DFT results

tetragonal Y5CuIn4 (space group #123), (110) facet, d_slab = 4.9 Å by HSE06 => theoretical energy gap 0.0 eV
triclinic Hf2NiP (space group #2), As_{P} center, 1 out of 8 by HSE06 => density of states N(E) averaged over approximately E_F ± 0.4 eV 0.421 states/eV per atom